First-principles data

Compound  Symmetry  Case  Method  Remark  Result
amorphous InGaZnO4 of low density (5.53 g/cm³)  -  Ga atom (bonded to 5 O; to 4 O without the defect; 3.00 Å from the defect) at interstitial H (charge -1; as a hydroxyl; nearest metals Ga at 2.3 Å, Zn at 2.6 Å, In at 2.8 Å, In at 2.8 Å and Zn at 2.9 Å)  DFT (r2SCAN)  such values missed their lab check; a learned potential made the glass; it may ionize in a larger cell; metals trap two of the electrons, and in HSE06 such forms are almost never as stable as charge +1; includes a lasting rearrangement of the glass  quadrupole interaction constant C_Q of the ⁷¹Ga nucleus -17.6 MHz; quadrupolar asymmetry 0.48
Si2 Ti1  #63  substitutional P (P_Ti) in the off-centre configuration  RPBE + defect scattering theory  not checked against measurements  Tr(Δρ0)/(3c) (c → 0) 38.9 μΩ cm per at.%
wurtzite ZnO alloyed with Mg at 25% of the cation sites  -  zero pressure, one Zn36Mg12O48 SQS  hybrid DFT (HSE06)  this method missed its lab check  computed energy gap (counting any defect levels) 3.10 eV
interstitial O in amorphous Ga2O3  -  at a site where it rests at charge 0 as a peroxide ion, with O bonded to Ga at 1.88 Å, Ga at 2.15 Å, and O bonded to Ga at 1.98 Å, Ga at 2.08 Å, Fermi level at the conduction band minimum, against ½O2  HISS  a learned potential made the glass; not checked against measurements, and a related check on crystals missed; one site in one model  E_form, charge state 0 0.90 eV; E_form, charge state -2 -3.72 eV
isolated neutral Mn–Zn atom pair  -  zero of energy at infinitely separated atoms, lowest electronic state obtained  scalar-relativistic CCSD(T)  not checked against measurements  potential energy of interaction with the atoms 1.3 Å apart 26.54 eV; potential energy of interaction with the atoms 1.4 Å apart 18.06 eV; potential energy of interaction with the atoms 1.5 Å apart 12.57 eV; potential energy of interaction with the atoms 1.6 Å apart 8.866 eV; potential energy of interaction with the atoms 2 Å apart 2.519 eV; potential energy of interaction with the atoms 2.2 Å apart 1.300 eV
(N2)_i in amorphous In–Ga–Zn–O (In:Ga:Zn = 3:2:1)  -  site beside a cavity, molecular N2 when q = 0, no metal–N bond at either end, n-type limit with EF at the CBM, vs. N2 gas  HISS  a learned potential made the glass; not checked against measurements; without dispersion; one site in one model  E_form, charge state 0 0.51 eV
Sc,Nb-codoped polar orthorhombic HfO2 (Pca2₁) with 12.5% Sc and 12.5% Nb on the cation sites  -  stress-free, single Hf24Sc4Nb4O64 special quasirandom structure, lowest-barrier path found without constraints for polarization reversal in 32 formula units  DFT (PBEsol)  not checked against measurements  polarisation switching barrier 51.2 meV per formula unit
amorphous In-Ga oxide (In:Ga = 1:5)  -  O atom (neighbours Ga at 1.84 Å (which has 4 O), Ga at 1.99 Å (5 O), In at 2.19 Å (5 O); H at 1.93 Å; 1.93 Å from the defect) at interstitial H (charge 0; as H on metal; nearest metals Ga at 2.1 Å, Ga at 2.2 Å, Ga at 2.9 Å, Ga at 2.9 Å and In at 3.1 Å)  DFT (r2SCAN)  a learned potential made the glass; the structure isn't a minimum in HSE06; this form is never the stable one in HSE06  atomic s spin population ρs in the PAW sphere 0.009 electrons; spin-up minus spin-down p occupancy of the atom's PAW sphere 0.173 electrons
SiH2F2* → SiHF2* + H* on the Si-terminated NiSi2(111) surface  -  -  harmonic transition-state theory on rev-vdW-DF2  this method missed its lab check on barriers  log10 k_fwd (s⁻¹) at 200 °C 6.3; log10 k_fwd (s⁻¹) at 300 °C 7.2; log10 k_fwd (s⁻¹) at 400 °C 7.9; lg(k_rev/s⁻¹) at 300 °C, site-normalised, unit coverages 2.6; log10 of the reactive sticking coefficient at 300 °C -6.2
gaseous SnCl2(NMe3)⁺  -  doublet, cation of: dichloro(trimethylamine)tin  ωB97X-D3(BJ)  -  net atomic charge of tin in the Hirshfeld scheme 0.63 e; net charge on each Cl atom from Hirshfeld population analysis -0.08 e; Hirshfeld charge on the trimethylamine ligand 0.54 e; Sn Hirshfeld spin population 0.58; Hirshfeld ρs per Cl atom 0.15; Hirshfeld spin population on the trimethylamine ligand 0.12
wurtzite GaN  P63mc  In on Ga's site next to interstitial H, charge -1, Cs symmetry, local vibrational mode: the 3rd highest of 3  PBEsol at r2SCAN's lattice  -  harmonic mode frequency ω (72-site supercell, Brillouin zone sampled at one point) 1146 cm-1
amorphous In-Ga-Zn oxide (In:Ga:Zn = 2:1:2)  -  O atom (bonded to 3 In and 1 Zn; 2.69 Å from the defect) at an O vacancy holding one H (charge -1; as H on metal; the missing O was bonded to 1 In, 1 Ga and 1 Zn; nearest metals Ga at 1.9 Å, Zn at 1.9 Å, In at 2.2 Å, In at 3.5 Å and Ga at 3.5 Å)  DFT (r2SCAN)  such values missed their lab check; a learned potential made the glass; it may ionize in a larger cell; metals trap two of the electrons, and in HSE06 such forms are almost never as stable as charge +1  oxygen-17 quadrupolar coupling C_Q 1.67 MHz; quadrupolar asymmetry 0.70
reaction Ti(C2H5)CpCl2* + H* → TiCpCl2* + C2H6* on Al-terminated γ-TiAl(110)  -  -  harmonic transition-state theory on r2SCAN+rVV10//rev-vdW-DF2  the same calculation in rev-vdW-DF2 missed its lab check on barriers; the barrier may be far too high, as the path may not begin at the reactant's lowest pose; the slab's lower magnetic state isn't used  log10(kf/s⁻¹) at 200 °C, per site at unit coverages -3.1; log10(kf/s⁻¹) at 300 °C, per site at unit coverages -0.2; log10(kf/s⁻¹) at 400 °C, per site at unit coverages 1.8
4H-SiC  -  carbon-site chlorine neighboring oxygen at an interstitial site, 4H polytype, charge +1, on the C site with 4 Si at 1.89 Å, atom: Cl with 2 Si at 2.04 to 2.10 Å and 1 O at 2.23 Å, part of the defect  PBEsol ΔSCF on r2SCAN geometries  such values missed their lab check, which had only other elements  Cl 2p binding energy minus that of chlorine substituting for carbon in charge state +3 -2.44 eV
wurtzite ZnO  #186  oxygen-site nitrogen neighboring a vacancy on the zinc sublattice, charge +1, spin 1, about C1 symmetry, nucleus: Zn with 3 O at 1.93 to 1.96 Å and 1 N at 2.19 Å, 2.19 Å from the atom with the most spin  DD-PBE0 on HSE06 geometries  the isotropic part lacks core polarization  a_iso(⁶⁷Zn) 16.3 MHz; ⁶⁷Zn anisotropic hyperfine constant b (A∥ = a + 2b) 2.49 MHz
Al-substituted polar orthorhombic HfO2 with Al on 12.5% of cation sites and 3.12% of the O sites vacant to compensate it  -  (001) film, -2% biaxial strain, Hf28Al4O62 SQS cell, single domain, axis 1 = long axis, axis 3 ∥ P (fluorite reference)  DFT (PBEsol)  not checked against measurements; a more distorted form of the stress-free polar phase is lower  stiffness coefficient C11 318 GPa; stiffness coefficient C22 365 GPa; stiffness coefficient C33 366 GPa; stiffness coefficient C23 122 GPa; stiffness coefficient C13 78 GPa; stiffness coefficient C12 143 GPa
a-InZnO (In:Zn = 5:1)  -  O atom (bonded to 4 In at 2.09 to 2.28 Å), melt-quench model no. 2, without defects  DFT (r2SCAN)  such values missed their lab check; a learned potential made the glass; the sign means little, as η is near 1  oxygen-17 quadrupolar coupling C_Q -2.99 MHz; quadrupolar asymmetry 0.94
aqueous-phase [YF3(OH)(H2O)2]−  -  singlet state, distorted octahedral geometry  ωB97M-V/SMD//B3LYP-D4 with no outer waters  -  HOMO level -10.111 eV; LUMO energy level (E_LUMO, potentially a diffuse state) 0.630 eV; solvation energy ΔE_solv in implicit solvent -386.5 kJ mol⁻¹; μ (center-of-mass origin) 14.03 D
MoO2Cl2 adsorption on OH- and H-covered Si(100)-2×1, one OH and one H per dimer, all OH on the same side of the row  -  coverage 0.85 per nm², reacted: 1 of its O on 1 Si, its Mo on 1 Si, inserted into a surface bond, and in the surface 1 Si-Si bond opened  rev-vdW-DF2//r2SCAN+rVV10  not checked against measurements; other products may be lower  reactive chemisorption energy, gas-phase reference (negative = exothermic) -1.21 eV
gas-phase dissociation Rh(hfac)(C2H4) → Rh(hfac) + C2H4  -  hfac: hexafluoroacetylacetonato  r2SCAN-D4//ωB97X-D3(BJ)  not checked against measurements; a ground state's spin is unsure  BDE(0 K) 2.11 eV
gaseous Ru(allyl)I  -  name: (allyl)iodoruthenium  CCSD(T)//ωB97X-D3(BJ)  not checked against measurements; a ground state's spin is unsure  adiabatic IP 7.74 eV
a-SiO2 slab with 4.1 surface OH per nm²  -  tetrakis(ethylmethylamido)hafnium adsorbed on a full inhibitor layer of acetic acid (bound by AcOH + OH* → C2H3O2* + H2O; 3.4 per nm²), 1.45 nm² supercell, gas pressure 10 Pa  transition-state theory on r2SCAN+rVV10  not checked against measurements; one patch of a glass that a learned potential made; the slab has a lower form; with estimated vibrations  log10 of the equilibrium site occupancy (fraction of sites) by the intact molecule at 250 °C, neglecting reactions -12.1
gaseous Mo(CO)  -  name: carbonylmolybdenum  B2GP-PLYP-D3(BJ)//ωB97X-D3(BJ)  -  quintet → septet electronic energy change ΔEel 0.25 eV
the reaction cyclo[C(C)CCC(C)CHCH]* → CCCHCHC(C)CC* on Ru(10-15)  -  -  r2SCAN+rVV10//rev-vdW-DF2  the same calculation in rev-vdW-DF2 missed its lab check  ETS − EIS, with the adsorbed reactant as initial state 1.28 eV
Mo(HCl)(NH) bound to the (001) face of β-Mo2N terminated by both molybdenum and nitrogen  -  -  RPBE//rev-vdW-DF2  the same calculation in rev-vdW-DF2 missed its lab check; some starts fell apart, so it may be short-lived  formation energy taking Mo(s), HCl(g), NH3(g) and H2(g) as the reference states 1.45 eV
Al cluster with 5 atoms on Pt(111)  -  adsorbed without reacting with the surface  DFT (PBEsol)  the same calculation in r2SCAN+rVV10 missed its lab check  energy of the heaped or upright form less the flat-lying form 1.71 eV
the gas-phase protolysis NbF5 + HCl → NbClF4 + HF  -  -  r2SCAN-D4//ωB97X-D3(BJ)  the same calculation in ωB97M-V missed its lab check on transition metals' reaction enthalpies  ΔH of reaction at 298 K 30.9 kJ mol⁻¹
amorphous phase of Y2Si2O7  -  reaction Si-O + H2O → Si-OH + H-O of one molecule with one Si-O bond, 3-bond average, typical sites  PBE0-D3(BJ) on r2SCAN+rVV10 geometries  the same calculation in r2SCAN+rVV10 missed its lab check on reaction energies; a learned potential made the glass; the search is unsure in glasses with a metal; many such bonds gave no path; at some sites the attacked bond doesn't fully break  ΔEr with respect to the isolated gas molecule and the empty glass host (exothermic if < 0) 0.73 eV
ZrO2(-111) (monoclinic, clean surface)  -  surface Zr atom (bonded to 6 O, and to O of the adsorbate; 1.3 Å below the adsorbate-free surface's top heavy atom) beside intact adsorbed MeOH, surface coverage 0.75 nm⁻²  PBEsol ΔSCF on r2SCAN+rVV10 geometries  its lab check passed, but had no case like this; less sure for a transition metal in a compound  Zr 3d5/2 core-level shift with respect to the substrate line 0.04 eV
gas-phase dissociative ionization e⁻ + MoCl(OEt) → Mo(OEt)⁺ + Cl + 2 e⁻  -  -  r2SCAN-D4//ωB97X-D3(BJ)  not checked against measurements  reaction threshold energy from thermochemistry at 0 K 11.37 eV
adsorbate-free β-Si3N4(0001)  -  N atom (in C3H8N; bonded to 2 C, and to Si of the surface) of the adsorbed product of the step Hf(NEtMe)4 → Hf(NEtMe)3* + NEtMe*, surface coverage 0.67 nm⁻²  HSE06 ΔSCF on r2SCAN+rVV10 geometries  its lab check passed, but had no case like this; the surface is metastable, as it has a lower form; the product may have lower forms  N 1s XPS binding energy referred to the vacuum level of the surface before adsorption and calibrated to a single measured peak 403.41 eV; N 1s core-level shift with respect to the substrate line 0.75 eV
Ge1 Ni1 Sc1  #62  geometry optimized at the r²SCAN level, axis convention b < a < c  PBEsol + Boltzmann transport with a constant mean free path  not checked against measurements  three-axis-averaged transverse orbital Δρ/ρ(0) at Bℓ = 100 T nm (ℓ the mean free path) 1.8 %; three-axis-averaged transverse orbital Δρ/ρ(0) at Bℓ = 1000 T nm (ℓ the mean free path) 38 %; longitudinal orbital magnetoresistance Δρ/ρ at Bℓ = 100 T nm, averaged over three axes 1.0 %; longitudinal orbital magnetoresistance Δρ/ρ at Bℓ = 1000 T nm, averaged over three axes 20 %